DFT results

Compound & System & Theory & Remark & Result \\
\hline
hydroxylated (101) face of α-cristobalite SiO$_{2}$ with 4.9 OH nm⁻² present as single silanols & band of the bend of OH bonded to Si (mixed with the Si-O stretch of OH bonded to Si; motion of the slab's own bonds; the lower in wavenumber of 2 such; one mode per cell) at the reacting site before the step O-MoCl4* + H2O → O-MoCl3(OH)* + HCl (earlier: MoCl5 binds at O-H and loses Cl as HCl), 1.6 nm² per periodic cell & r²SCAN+rVV10 & not checked against measurements & absolute IR intensity A per cell (E-field perpendicular to the surface) 4.6 km/mol \\
(001) face of silicon (2×1 structure, rest of the surface covered with H) & band of the scissor of BH2 bonded to two Si (one mode per cell) at the reacting site after the step BH3(g) → BH2* + H* (at neighbouring atoms of two dimers in one row (bare Si and bare Si)), 2.4 nm² per periodic cell & PBEsol & not checked against measurements; the product may have lower forms; rough, from few k-points & IR intensity per cell summed over both in-plane directions 110 km/mol \\